DFT results

We ran SCAN on CdMnS2 (cadmium manganese sulfide) [Cm, no. 8] ((100) in-plane biaxial strain of +0.5%) and found that its CBM effective mass is 0.26 m_0.

We ran r2SCAN+D3(BJ) on Ga2ClBr5 [Pm] and found that its CBM effective mass is 0.52 m_0.

When krypton [Fm-3m, no. 225] (4 GPa) is calculated with rVV10, the CBM effective mass is 0.35 m_0. Experiment gives Kr (solid, Fm-3m) at ambient pressure an electron mass of 0.5 m_e (from Wannier series of methyl iodide impurity, impurity absorption spectra).

When Cd2Zn4Se3S3 [P1] is calculated with r2SCAN, the CBM effective mass is 0.14 m_0.

When KHgTlCl6 (potassium mercury thallium chloride) [P312, no. 149] is calculated with r2SCAN, the CBM effective mass is 0.79 m_0.

We ran r2SCAN on ordered In0.4Ga0.6As [Cm, no. 8] and found that its CBM effective mass is 0.03 m_0.

When CdSiO3 [P21/c] (-1% uniaxial strain along [010]) is calculated with PBEsol+D3, the CBM effective mass is 0.37 m_0.

We ran MS2 on Mg2RuH6 [Fm-3m] (at 12 GPa) and found that its CBM effective mass is 0.75 m_0.

When Ga5NPAs3 [Imm2, no. 44] is calculated with mBJ, the CBM effective mass is 0.13 m_0.

When ScGa2InN4 [Pmm2] is calculated with r2SCAN, the CBM effective mass is 0.24 m_0.

We ran rev-vdW-DF2 on sulfur dioxide [Aea2, no. 41] (2 GPa) and found that its CBM effective mass is 1.96 m_0.

We ran rVV10 on C16H12S2 [P21, no. 4] (remark: doubtful) and found that its CBM effective mass is 7.21 m_0.

We ran OFR2 on wurtzite CdSe [P63mc] (+2.4% uniaxial strain along [1-100], other dimensions held) and found that its CBM effective mass is 0.08 m_0. In experiments on unstrained CdSe (wurtzite, P63mc), the electron mass is 0.13 m_e (300 K).

We ran AM05 on BaCaZnP2 (barium calcium zinc phosphide) [Cmc21, no. 36] and found that its CBM effective mass is 0.32 m_0.

When high tridymite (silica) (sheared by +0.75% between the [11-20] and [0001] axes) is calculated with PBEsol+D3, the CBM effective mass is 2.32 m_0. Experiment gives SiO2 (amorphous) an electron mass of 0.5 m_e (film, tunnelling effective mass, thermally grown thin oxide, Fowler-Nordheim tunnelling).

We ran PBEsol on intermetallic LiNbPtZn [F-43m, no. 216] and found that its CBM effective mass is 0.21 m_0.

We ran PBEsol on Mn3WO6 (manganese tungsten oxide) [R-3, no. 148] (remark: not the ground state) and found that its CBM effective mass is 1.68 m_0.

When CdF2 [Pnma] is calculated with GLLB-SC, the CBM effective mass is 0.43 m_0. As measured, CdF2 (Fm-3m) has an electron mass of 0.4 m_e.

We ran vdW-DF-C09 on ordered Sn0.5Ge0.5S0.5Te0.5 [Pm, no. 6] (+1.5% strain applied along the [010] axis) (remark: doubtful) and found that its CBM effective mass is 0.28 m_0.

When CsHgTlCl6 (cesium mercury thallium chloride) [P312, no. 149] (+3% strain applied along the [11-20] axis) is calculated with r2SCAN, the CBM effective mass is 1.01 m_0.

We ran r2SCAN on CaV3O8 [P21/m] (remark: doubtful) and found that its CBM effective mass is 3.36 m_0.

When ordered RbK0.5Na0.5CuAs [Pm, no. 6] is calculated with r2SCAN, the CBM effective mass is 0.33 m_0.

We ran PBEsol on Na2SnBrI3 [I4mm, no. 107] (6 GPa) (remark: doubtful: the k-mesh, or the interpolation on it, may be too coarse) and found that its CBM effective mass is 0.17 m_0.

When copper thiophosphate [I-42m, no. 121] is calculated with PBEsol, the CBM effective mass is 0.54 m_0.